Simulation summary

## WMoNi3Al7 in P312
MACE-MPA-0 (machine-learned potential) results
elastic constant C44: 69.96 GPa
Poisson's ratio (Hill average): 0.319
longitudinal speed of sound in a polycrystal: 5.727 km/s
transverse speed of sound in a polycrystal: 2.952 km/s
elastic Debye temperature: 408.0 K

## face-centered cubic Pt
PBE results
elastic constant C44: 65.38 GPa
Poisson's ratio (Hill average): 0.395
longitudinal speed of sound in a polycrystal: 3.960 km/s
transverse speed of sound in a polycrystal: 1.649 km/s
elastic Debye temperature: 222.2 K
lab value: C44 = 76.5 GPa (fcc), Poisson's ratio = 0.39, longitudinal speed of sound = 3.96 km/s (polycrystal, 293 K), transverse speed of sound = 1730 m/s, or 1.73 km/s (293 K), Debye temperature = 240 K (low-temperature value)